DFT results

With HSE06, we obtain for a V_O–F pair near the orthorhombic HfO<sub>2</sub>(100)/amorphous SiO<sub>2</sub> heterointerface (in o-HfO<sub>2</sub>, 0.7 Å away from interface 1) (remark: one site in one model; a metastable level; this method missed its lab check) a (+1/0) charge transition level above the VBM of orthorhombic HfO<sub>2</sub> of 5.77 eV and a (0/-1) charge transition level above the VBM of orthorhombic HfO<sub>2</sub> of 5.73 eV.